non-crystalline InGaZnO4, O atom (bonded to 3 In and 1 Ga; 2.81 Å from the defect) at an O vacancy holding one H (charge -1; as H on metal; the missing O was bonded to 2 Ga and 1 Zn; nearest metals Ga at 1.9 Å, Zn at 2.5 Å, Ga at 2.9 Å, Ga at 3.1 Å and In at 3.6 Å)
functional: DFT-r2SCAN
remark: not checked against measurements; a learned potential made the glass; metals trap two of the electrons, and in HSE06 such forms are almost never as stable as charge +1; includes a lasting rearrangement of the glass; without the cell's charged background, about 0.2 eV higher per unit of positive charge; with the core hole its sign may differ
O 1s XPS binding energy shift (initial-state approximation) referenced to the mean of all O sites in the defect-free film: -0.09 eV
O 1s BE shift (initial state only, same atom, defective minus pristine): 0.06 eV